{"compound": "near-interface O interstitial in the o-Hf0.5Zr0.5O2(100)/a-Al2O3 stack", "system": "4.1 Å from interface 1 in a-Al2O3, bonded to 3 Al for q = 0 and to 3 Al for q = -2", "method": "HSE06", "remark": "one site in one model; the defect moves or rebonds away from this site; this method missed its lab check", "thermodynamic transition level (0/-2) with respect to the valence band maximum of orthorhombic Hf0.5Zr0.5O2 [eV]": 2.25, "adiabatic (0/-2) trap level below the orthorhombic Hf0.5Zr0.5O2 conduction band [eV]": 3.31, "thermodynamic transition level ε(0/-2) relative to the valence band maximum of amorphous Al2O3 [eV]": 1.77, "trap level (0/-2) below EC of a-Al2O3 [eV]": 3.66}
{"compound": "O vacancy with added H near the interface of orthorhombic Hf0.5Zr0.5O2(100) on amorphous SiO2", "system": "at a depth of 1.8 Å in orthorhombic Hf0.5Zr0.5O2, measured from interface 1", "method": "r2SCAN", "remark": "one site in one model; the passivant doesn't stay bonded at the defect; a nearby site is lower; a lower state of another sort isn't counted; includes a wider rearrangement of the stack; its depth differs with its charge; the same calculation in HSE06 missed its lab check", "thermodynamic transition level (+3/+1) with respect to the valence band maximum of orthorhombic Hf0.5Zr0.5O2 [eV]": 2.67}